Computed values

Crystal & Symmetry & Method & Result \\
\hline
Y7In3N2 (yttrium indium nitride) & Cmmm, No. 65 & r2SCAN & N 2p electron count per atom (filled states) 4.1; N 2p-band center vs. E_F (occupied states) -3.93 eV \\
K3Sb7O9S3 & P63 & r2SCAN & electron effective mass in the ab plane 2.7 m0; effective mass of electrons along the crystallographic c axis 0.82 m0 \\
Pd5Te (palladium telluride) & C2/m, No. 12 & r2SCAN & Pd 4d contribution to N(E_F) in states per eV per Pd atom 0.59; Te 5s contribution to N(E_F) in states per eV per Te atom 0.082; Te 5p contribution to N(E_F) in states per eV per Te atom 0.53 \\
C16H20N2 & P21/c, No. 14 & r2SCAN+rVV10 & ΔH_f -0.05 eV per atom \\